Calculated properties

PBEsol gives O diffusion along the Σ9 (221)[1-10] symmetric tilt grain boundary in bcc W (remark: the same calculation in r2SCAN missed its lab check) a Q along [1-10] (formation + migration) of 1.60 eV, a Q along [11-4] (formation + migration) of 1.60 eV, an activation energy in the easiest direction minus the bulk value of 1.39 eV and a Qgb − Qv + E_seg (minimum over directions, E_seg < 0 for segregation) of -2.08 eV.
RPBE predicts that intragranular diffusion of Hf in bulk Ru (remark: the same calculation in r2SCAN missed its lab check) has a Q = E_f + Em (E_f = 0 if no defect must form) of 4.51 eV.
r2SCAN gives Hf diffusing along the Rh(111)/TiN(111) CSL interface (Ti termination) (matched at 16:13 surface cells, rotated by 13.9°, TiN strained by -0.4% and -0.4%) (remark: this method missed its lab check; an idealized interface; metastable, as the host can rebuild around the defect) a Q along [-101] (formation + migration) of 3.17 eV, a Q along [1-21] (formation + migration) of 3.17 eV, an activation energy in the easiest direction minus the bulk value of -0.37 eV and a Qgb − Qv + E_seg (minimum over directions, E_seg < 0 for segregation) of -0.29 eV.
RPBE gives migration of C along a Σ3 [1-10](111) symmetric tilt grain boundary in fcc-Cu (remark: the same calculation in r2SCAN missed its lab check) a Q along [1-10] (formation + migration) of 0.90 eV, a Q along [11-2] (formation + migration) of 0.90 eV, an activation energy in the easiest direction minus the bulk value of -0.16 eV and a Qgb − Qv + E_seg (minimum over directions, E_seg < 0 for segregation) of -0.19 eV.
RPBE predicts that In diffusion along the coincidence interface between Ir (111) and the O-terminated (0001) face of α-quartz SiO2 (matched at 13:4 surface cells, rotated by 13.9°, SiO2 strained by -0.4% and -0.4%) (remark: the same calculation in r2SCAN missed its lab check; an idealized interface; metastable, as the host can rebuild around the defect; may depend on the cell's width) has a Q along [-101] (formation + migration) of 1.85 eV, a Q along [1-21] (formation + migration) of 1.85 eV, an activation energy in the easiest direction minus the bulk value of -1.82 eV and a Qgb − Qv + E_seg (minimum over directions, E_seg < 0 for segregation) of -3.65 eV.
RPBE gives Al diffusion along the coincidence interface of Mo(110) with β-Si3N4(0001) (matched at 15:2 surface cells, rotated by 19.5°, Si3N4 strained by 3.6% and 1.5%) (remark: the same calculation in r2SCAN missed its lab check; an idealized interface) a Q along [-111] (formation + migration) of 3.39 eV, a Q along [1-12] (formation + migration) of 3.39 eV, an activation energy in the easiest direction minus the bulk value of -0.60 eV and a Qgb − Qv + E_seg (minimum over directions, E_seg < 0 for segregation) of -0.94 eV.
r2SCAN gives Si diffusion along the Σ13 (510)[001] symmetric tilt grain boundary in fcc Al (remark: this method missed its lab check) a Q along [1-50] (formation + migration) of 1.49 eV.
r2SCAN predicts that W interface diffusion at the Ru(0001) ∥ TiN(111) CSL interface (N termination) (matched at 16:13 surface cells, rotated by 13.9°, TiN strained by 0.3% and 0.3%) (remark: this method missed its lab check; an idealized interface) has a Q along [2-1-10] (formation + migration) of 3.48 eV, a Q along [01-10] (formation + migration) of 3.48 eV, an activation energy in the easiest direction minus the bulk value of -1.79 eV and a Qgb − Qv + E_seg (minimum over directions, E_seg < 0 for segregation) of -2.66 eV.
PBEsol gives Sn diffusion in bulk bcc Mo (remark: the same calculation in r2SCAN missed its lab check) a Q = E_f + Em (E_f = 0 if no defect must form) of 3.99 eV.
RPBE gives intergranular diffusion of Sb along the Σ5 (310)[001] symmetrical tilt boundary in fcc Rh (remark: the same calculation in r2SCAN missed its lab check; may depend on the cell's width) a Q along [001] (formation + migration) of 1.46 eV, an activation energy in the easiest direction minus the bulk value of -1.65 eV and a Qgb − Qv + E_seg (minimum over directions, E_seg < 0 for segregation) of -2.29 eV.
PBEsol gives P diffusion along the coincidence interface of Cu(111) with β-Si3N4(0001) (matched at 9:1 surface cells, rotated by 0°, Si3N4 strained by -0.3% and -0.3%) (remark: the same calculation in r2SCAN missed its lab check; an idealized interface) a Q along [-101] (formation + migration) of 1.70 eV and a Q along [1-21] (formation + migration) of 1.70 eV.
PBEsol predicts that migration of Al along a Σ3 [1-10](111) symmetric tilt grain boundary in fcc-Ir (remark: the same calculation in r2SCAN missed its lab check) has a Q along [1-10] (formation + migration) of 3.96 eV, a Q along [11-2] (formation + migration) of 3.96 eV, an activation energy in the easiest direction minus the bulk value of -0.49 eV and a Qgb − Qv + E_seg (minimum over directions, E_seg < 0 for segregation) of -0.64 eV.